Simulation summary

Crystal & Space group & Case & Theory & Remark & Result \\
\hline
FeSeO (010) surface & P2_1/c, monoclinic & 5.2 Å thick & DFT (PBEsol) & - & magnetic moment per atom 0.46 μB per atom \\
Ti3Ge2 & P4/mbm, tetragonal & - & DFT (PBEsol) & - & density of states N(E) averaged over approximately EF ± 0.2 eV 0.861 states/eV per atom \\
PbS2 (001) surface & Pa-3, cubic & 10.3 Å thick & HSE12 & doubtful: it includes the strain energy of another functional's geometry & surface energy 0.16 J m⁻² \\
Mn3B4 & Immm & (100) surface, 7.3 Å film & r2SCAN meta-GGA & doubtful & surface energy 2.91 J m⁻² \\
Ta3WMo2 & P4/mmm & - & SevenNet-0 (machine-learned potential) & - & atomic volume 17.0 Å^3/atom \\
Cu6Au5Ni (010) surface & Cmmm, orthorhombic & 11.7 Å thick & DFT (PBEsol) & - & electron work function 4.91 eV \\
ordered Zr0.5Ti1.5Mn & P4/mmm, tetragonal & iron dopant on a manganese site, substituted fraction x = 1/8 & MS-PBEl & - & density of states N(E) averaged over approximately EF ± 0.4 eV 0.926 states/eV per atom \\
InGa3Al2As6 & C2 & (100) surface, 12.1 Å film & DFT (PBEsol) & - & electron affinity 4.20 eV \\
NiHf6Te2 & P31m, trigonal & phosphorus dopant on a tellurium site, substituted fraction x = 1/6 & r2SCAN meta-GGA & - & lattice parameter a 7.559 Å; unit-cell parameter c 3.636 Å; average distance from the dopant site to its 9 nearest neighbors 2.829 Å; relative variation of the volume per atom -2.002 % \\
SnReMo2S8 & Cm, monoclinic & - & r2SCAN+rVV10 & - & lattice parameter a 6.649 Å; unit-cell edge length b 24.47 Å; unit-cell parameter c 3.223 Å \\
Al3Sb2As & Cmcm, orthorhombic & - & rSCAN & - & atomic volume 21.6 Å^3/atom \\
Sr3Ag2Zn2P4 & P-3m1 & - & HSE06 hybrid DFT & - & density of states N(E) averaged over approximately EF ± 0.4 eV 0.030 states/eV per atom \\